Computed values

compound & symmetry & system & functional & remark & result \\
\hline
beta-Ga$_{2}$O$_{3}$ & - & Be substituting for Ga (BeGa), lowest-energy configuration for each charge state & r2SCAN meta-GGA & the supercell may bias an open shell's anisotropy; not checked against measurements & algebraically smallest eigenvalue of P$_{ij}$, the elastic dipole tensor, in the 0 charge state (positive if the crystal expands) -9.5 eV; intermediate eigenvalue of the elastic dipole tensor in charge state 0 (positive for lattice expansion) -7.9 eV; maximum eigenvalue of the elastic dipole tensor P$_{ij}$ for q = 0 (positive = expansive) -6.5 eV \\
beta-Si$_{3}$N$_{4}$ & - & interstitial Au atom (Au$_{\mathrm{i}}$), at the global minimum of its migration energy profile & r2SCAN meta-GGA & not checked against measurements & lowest of the three principal elastic dipole components, charge -1, Fermi level pinned to the VBM (positive = lattice dilation) 7.4 eV; middle of the three eigenvalues of the elastic dipole P, charge state q = -1, Fermi level pinned at the VBM, P > 0 for expansion 9.3 eV; largest elastic dipole eigenvalue at charge -1, Fermi energy at the valence-band maximum (positive if the lattice expands) 9.3 eV \\
4H-SiC & - & interstitial H atom (H$_{\mathrm{i}}$), at the global minimum of its migration energy profile & r2SCAN meta-GGA & a rival form or path lies close; not checked against measurements & lowest of the three principal elastic dipole components, charge -1, Fermi level pinned to the VBM (positive = lattice dilation) 2.0 eV; middle of the three eigenvalues of the elastic dipole P, charge state q = -1, Fermi level pinned at the VBM, P > 0 for expansion 2.0 eV; largest elastic dipole eigenvalue at charge -1, Fermi energy at the valence-band maximum (positive if the lattice expands) 6.9 eV \\
monoclinic HfO$_{2}$ & No. 14 & Cr substituting for Hf (CrHf), lowest-energy configuration for each charge state & DD-r2SCAN & the supercell may bias an open shell's anisotropy; not checked against measurements & algebraically smallest eigenvalue of P$_{ij}$, the elastic dipole tensor, in the 0 charge state (positive if the crystal expands) -15.2 eV; intermediate eigenvalue of the elastic dipole tensor in charge state 0 (positive for lattice expansion) -5.9 eV; maximum eigenvalue of the elastic dipole tensor P$_{ij}$ for q = 0 (positive = expansive) 0.3 eV \\
aluminum nitride AlN & - & complex of C substituting for N and an Al vacancy (CN–VAl), lowest-energy configuration for each charge state & HSE06 hybrid DFT & not checked against measurements & lowest of the three principal elastic dipole components, charge -2, Fermi level pinned to the VBM (positive = lattice dilation) -12.7 eV; middle of the three eigenvalues of the elastic dipole P, charge state q = -2, Fermi level pinned at the VBM, P > 0 for expansion 21.3 eV; largest elastic dipole eigenvalue at charge -2, Fermi energy at the valence-band maximum (positive if the lattice expands) 21.3 eV \\
α-quartz SiO$_{2}$ & - & Be substituting for Si (BeSi), lowest-energy configuration for each charge state & HSE06 hybrid DFT & not checked against measurements & lowest of the three principal elastic dipole components, charge -2, Fermi level pinned to the VBM (positive = lattice dilation) -1.9 eV; middle of the three eigenvalues of the elastic dipole P, charge state q = -2, Fermi level pinned at the VBM, P > 0 for expansion -0.2 eV; largest elastic dipole eigenvalue at charge -2, Fermi energy at the valence-band maximum (positive if the lattice expands) 0.8 eV \\
indium gallium zinc oxide InGaZnO$_{4}$ & No. 10 & In vacancy (VIn), cation-ordered structure, lowest-energy configuration for each charge state & HSEsol & the supercell may bias an open shell's anisotropy; not checked against measurements & lowest of the three principal elastic dipole components, charge -2, Fermi level pinned to the VBM (positive = lattice dilation) -0.9 eV; middle of the three eigenvalues of the elastic dipole P, charge state q = -2, Fermi level pinned at the VBM, P > 0 for expansion 3.0 eV; largest elastic dipole eigenvalue at charge -2, Fermi energy at the valence-band maximum (positive if the lattice expands) 3.9 eV \\
hafnium zirconium oxide HfZrO$_{4}$ & No. 7 & complex of C substituting for O and Si substituting for Hf (CO–SiHf), atomically ordered alloy, global-minimum geometry for each charge state q & DD-r2SCAN & not checked against measurements & lowest of the three principal elastic dipole components, charge +2, Fermi level pinned to the VBM (positive = lattice dilation) -12.8 eV; middle of the three eigenvalues of the elastic dipole P, charge state q = +2, Fermi level pinned at the VBM, P > 0 for expansion -1.4 eV; largest elastic dipole eigenvalue at charge +2, Fermi energy at the valence-band maximum (positive if the lattice expands) 2.6 eV \\
wurtzite GaN & P63mc & F on N's site, in its lowest form at each charge & HSE06 hybrid DFT & not checked against measurements & lowest of the three principal elastic dipole components, charge +2, Fermi level pinned to the VBM (positive = lattice dilation) 4.9 eV; middle of the three eigenvalues of the elastic dipole P, charge state q = +2, Fermi level pinned at the VBM, P > 0 for expansion 10.4 eV; largest elastic dipole eigenvalue at charge +2, Fermi energy at the valence-band maximum (positive if the lattice expands) 10.4 eV \\
bixbyite In$_{2}$O$_{3}$ & No. 206 & S substituting for O (SO), lowest-energy configuration for each charge state & r2SCAN meta-GGA & not checked against measurements & lowest of the three principal elastic dipole components, charge +2, Fermi level pinned to the VBM (positive = lattice dilation) 10.4 eV; middle of the three eigenvalues of the elastic dipole P, charge state q = +2, Fermi level pinned at the VBM, P > 0 for expansion 14.8 eV; largest elastic dipole eigenvalue at charge +2, Fermi energy at the valence-band maximum (positive if the lattice expands) 23.8 eV \\
Ge & - & complex of a substitutional C atom and an interstitial O atom (C$_{\mathrm{Ge}}$–O$_{\mathrm{i}}$), lowest-energy configuration for each charge state & HSE06 hybrid DFT & - & algebraically smallest eigenvalue of P$_{ij}$, the elastic dipole tensor, in the 0 charge state (positive if the crystal expands) -10.8 eV; intermediate eigenvalue of the elastic dipole tensor in charge state 0 (positive for lattice expansion) -10.2 eV; maximum eigenvalue of the elastic dipole tensor P$_{ij}$ for q = 0 (positive = expansive) 0.5 eV \\
alpha-Al2O3 & R-3c & Sb on Al's site, in its lowest form at each charge & HSE06 hybrid DFT & not checked against measurements & lowest of the three principal elastic dipole components, charge +2, Fermi level pinned to the VBM (positive = lattice dilation) 9.7 eV; middle of the three eigenvalues of the elastic dipole P, charge state q = +2, Fermi level pinned at the VBM, P > 0 for expansion 9.7 eV; largest elastic dipole eigenvalue at charge +2, Fermi energy at the valence-band maximum (positive if the lattice expands) 24.8 eV \\